First-principles data

| compound | symmetry | case | functional | remark | substitution energy [eV] |
|---|---|---|---|---|---|
| cotunnite hafnium oxide | #62 | Na at the Hf position (Na_Hf), on 1 of 8 sublattice sites | mBEEF | doubtful: it includes the strain energy of another functional's geometry | 10.8 |
| Al4 Ni1 Pt1 Ru2 | #123 | Co at the Ni position (Co_Ni), on 1 of 4 sublattice sites | PET-OMat-S (machine-learned potential) | - | 0.3 |
| D019 Mn₃Ga | - | W at the Ga position (W_Ga), on 1 of 6 sublattice sites | MACE-MPA-0 (machine-learned potential) | not the ground state | 0.8 |
| Y2Ir4RhB4 | Fmmm | Ni substituting for Ir (site 1 of 2), 1 in 12 | HSE | - | 1.3 |
| RuCoNi6Si8 | Pm | Ge substituting for Si (site 7 of 8), 1 in 16 | GGA-PBEsol | - | 0.6 |
| M'-gadolinium tantalate | - | Ti at the Ta position (Ti_Ta), on 1 of 4 sublattice sites | r²SCAN | - | 2.5 |
| Sr2Pt3Al4Ge | P-4m2 | Sn substituting for Ge, 1 in 4 | r²SCAN | - | 0.2 |
| Mn2 W1 | #227 | Cr at the Mn position (Cr_Mn), on 1 of 16 sublattice sites | r²SCAN | - | 0.1 |
| Al1 Co1 Cu1 | #216 | Li at the Cu position (Li_Cu), on 1 of 16 sublattice sites | r²SCAN | doubtful: the cells may be in different spin or electronic states, so their differences needn't come from the stated change | -3.6 |
| Ca4Al3Si | Pmm2 | Zn substituting for Si, 1 in 4 | PET-OMat-S (machine-learned potential) | - | 0.7 |
| AlSb | F-43m | Fe substituting for Al, 1 in 27 | r2SCAN+rVV10 | doubtful | 1.9 |
| Al3 Au4 Ge1 Sr2 | #115 | Si at the Ge position (Si_Ge), on 1 of 4 sublattice sites | PET-MAD-S 1.6 (machine-learned potential) | - | 0.0 |
| Bi2 Pt1 Se1 | #166 | Te at the Se position (Te_Se), on 1 of 7 sublattice sites | r²SCAN | - | 0.3 |
| As1 Bi2 La4 N2 | #12 | In at the Bi position (In_Bi), on 1 of 6 sublattice sites | GGA-PBEsol | - | 0.6 |
| Y2I3 | C2/m | Ti substituting for Y (9-fold site), 1 in 12 | r2SCAN+D3(BJ) | - | 1.6 |
| Al1 Hf4 P1 | #124 | Ti at the Hf position (Ti_Hf), on 1 of 16 sublattice sites | PET-OMAD-S (machine-learned potential) | - | 0.2 |